Task: estimate the r²SCAN result for Sc4PS2 [Cmcm].
Answer: plasma frequency 2.22 eV, rms Fermi velocity 2.30 ×10⁵ m/s, resistivity times mean free path 25.2 ×10⁻¹⁶ Ω m², lowest plasma frequency 2.09 eV, highest plasma frequency 2.44 eV and resistivity times mean free path along best axis 21.5 ×10⁻¹⁶ Ω m²

Q: What does r²SCAN give for Ir9La2Sr [R-3m]?
A: The plasma frequency is 3.02 eV, the rms Fermi velocity is 2.95 ×10⁵ m/s, the resistivity times mean free path is 17.0 ×10⁻¹⁶ Ω m², the lowest plasma frequency is 2.90 eV, the highest plasma frequency is 3.07 eV and the resistivity times mean free path along best axis is 16.3 ×10⁻¹⁶ Ω m².

Task: estimate the r²SCAN result for GaAu2Ca2 [Immm].
Answer: plasma frequency 4.75 eV, rms Fermi velocity 6.61 ×10⁵ m/s, resistivity times mean free path 16.1 ×10⁻¹⁶ Ω m², lowest plasma frequency 3.14 eV, highest plasma frequency 5.70 eV and resistivity times mean free path along best axis 11.7 ×10⁻¹⁶ Ω m²

Task: estimate the r²SCAN result for Zn3Tb [Pnma].
Answer: plasma frequency 3.66 eV, rms Fermi velocity 4.66 ×10⁵ m/s, resistivity times mean free path 18.0 ×10⁻¹⁶ Ω m², lowest plasma frequency 3.26 eV, highest plasma frequency 4.01 eV and resistivity times mean free path along best axis 14.6 ×10⁻¹⁶ Ω m²

Task: estimate the r²SCAN+rVV10 result for In12Sn2Bi7 [P-6].
Answer: plasma frequency 4.37 eV, rms Fermi velocity 6.86 ×10⁵ m/s, resistivity times mean free path 19.8 ×10⁻¹⁶ Ω m², lowest plasma frequency 3.51 eV, highest plasma frequency 5.73 eV and resistivity times mean free path along best axis 11.9 ×10⁻¹⁶ Ω m²

Task: estimate the r²SCAN result for RuNiSi [Pnma].
Answer: plasma frequency 2.43 eV, rms Fermi velocity 2.05 ×10⁵ m/s, resistivity times mean free path 17.9 ×10⁻¹⁶ Ω m², lowest plasma frequency 2.38 eV, highest plasma frequency 2.49 eV and resistivity times mean free path along best axis 16.8 ×10⁻¹⁶ Ω m²

Q: What does r²SCAN give for CuLaAsP [I4/mmm]?
A: The plasma frequency is 4.98 eV, the rms Fermi velocity is 10.2 ×10⁵ m/s, the resistivity times mean free path is 22.9 ×10⁻¹⁶ Ω m², the lowest plasma frequency is 0.89 eV, the highest plasma frequency is 6.07 eV and the resistivity times mean free path along best axis is 15.6 ×10⁻¹⁶ Ω m².

Task: estimate the r²SCAN result for In2RuNiLa6 [R-3].
Answer: plasma frequency 2.88 eV, rms Fermi velocity 3.51 ×10⁵ m/s, resistivity times mean free path 22.1 ×10⁻¹⁶ Ω m², lowest plasma frequency 2.87 eV, highest plasma frequency 2.89 eV and resistivity times mean free path along best axis 21.7 ×10⁻¹⁶ Ω m²